Ca2PdCu4Ga3 (space group P-4m2) was studied in r²SCAN, where its Drude plasma frequency equals 5.75 eV, its root-mean-square Fermi velocity equals 7.25 ×10⁵ m/s, its ρλ equals 11.2 ×10⁻¹⁶ Ω m², its minimum unscreened plasma frequency equals 4.52 eV, its maximum plasma frequency equals 6.27 eV and its ρλ product along the best axis equals 9.45 ×10⁻¹⁶ Ω m².
Within r²SCAN, Sr2Pt3InAl4 (space group P-4m2) is found to have an electron occupation of the 5d subshell per platinum atom of 9.2, a centre of gravity of the occupied Pt 5d states with respect to the Fermi energy of -3.61 eV, an electron occupation of the 5s subshell per indium atom of 1.0, a centre of gravity of the occupied In 5s states with respect to the Fermi energy of -6.45 eV, an electron occupation of the 5p subshell per indium atom of 2.5 and a centre of gravity of the occupied In 5p states with respect to the Fermi energy of -3.28 eV.
Cs2AgNbO4 (space group I-4) was studied in r²SCAN, where its conduction-band density-of-states effective mass equals 0.64 m_0, its conduction-band effective DOS at 300 K equals 1.3e+19 cm^-3, its spacing of the two lowest CBs equals 1.21 eV, its effective mass (holes) equals 4.9 m_0, its mh* (DOS) equals 12 m_0 and its Nv at 300 K equals 1.1e+21 cm^-3.
CaMnOSe (space group Pca21) was studied in r²SCAN, where its electron band mass equals 0.43 m_0.
Within r²SCAN, BaAlSiF (space group P4/nmm) is found to have an atomic volume of 21.8 Å^3/atom.
LaPd2Sb (space group R-3m) was studied in r²SCAN, where its L* equals 66, its CIE a* equals 13, its b* value equals 4 and its chroma in the CIE L*a*b* colour space equals 14.
Cs4CuP2 (space group R-3m) was studied in r²SCAN+rVV10, where its atomic volume equals 40.6 Å^3/atom.
Within r²SCAN+U, GeVO2 (space group C2/m) is found to have a V quadrupolar coupling constant CQ (absolute value) of 8.89 MHz, a highest ν_NQR(V) of 1.83 MHz, a Vzz at the O nucleus of 3.98 ×10²¹ V/m², an O quadrupolar asymmetry parameter ηQ of 0.27, an O quadrupolar coupling constant CQ (absolute value) of 2.47 MHz and a highest ν_NQR(O) of 0.729 MHz.
Within r²SCAN+rVV10, TcF6 (technetium hexafluoride) (space group Pnma) is found to have a Nv at 300 K of 5.7e+20 cm^-3, a separation of the two highest valence bands in the VBM spin channel of 0.00 eV and a separation of the valence-band edges of the two spin channels of 2.73 eV.
AuGaSn3 (space group C2/c) was studied in r²SCAN, where its electron occupation of the 5d subshell per gold atom equals 9.5, its centre of gravity of the occupied Au 5d states with respect to the Fermi energy equals -5.37 eV, its electron occupation of the 4s subshell per gallium atom equals 1.3, its centre of gravity of the occupied Ga 4s states with respect to the Fermi energy equals -5.96 eV, its electron occupation of the 4p subshell per gallium atom equals 2.0 and its centre of gravity of the occupied Ga 4p states with respect to the Fermi energy equals -4.07 eV.
NdOs2Si2 (space group I4/mmm) was studied in r²SCAN, where its ε1 at 633 nm equals 2.4 and its imaginary part of the dielectric constant at a wavelength of 633 nm equals 10.
Sn4BiSb (space group Pmmm) was studied in r²SCAN+rVV10, where its ε1 at 633 nm equals -27 and its imaginary part of the dielectric constant at a wavelength of 633 nm equals 21.
Within r²SCAN, Sc2HfNi4Ge2Si2 (space group Immm) is found to have an electron occupation of the 3d subshell per scandium atom of 2.0, a centre of gravity of the occupied Sc 3d states with respect to the Fermi energy of -2.40 eV, an electron occupation of the 5d subshell per hafnium atom of 3.2, a centre of gravity of the occupied Hf 5d states with respect to the Fermi energy of -2.69 eV, an electron occupation of the 3d subshell per nickel atom of 8.9 and a centre of gravity of the occupied Ni 3d states with respect to the Fermi energy of -2.28 eV.
KTlMgBr4 (space group P21/m) was studied in HSE, where its calculated direct band gap equals 5.14 eV, its calculated electronic band gap Eg with SOC included equals 4.68 eV and its calculated lowest direct bandgap including spin-orbit interaction equals 4.78 eV.
Within r²SCAN+U, ZnCrP2O7 (space group P21/c) is found to have a separation of the two highest valence bands in the VBM spin channel of 0.00 eV.
CsRb2UF8 (space group I-4m2) was studied in r²SCAN+U shifted to the HSE06 gap, where its direct absorption onset at α = 1 μm⁻¹ equals 5.66 eV, its calculated onset–gap separation (E_onset − E_gap) equals 2.26 eV, its direct absorption onset at α = 10 μm⁻¹ equals 5.71 eV, its direct optical absorption coefficient α at λ = 589 nm equals 0.00 per μm and its photovoltaic efficiency limit of a 0.5 μm film from direct optical transitions equals 0.0 %.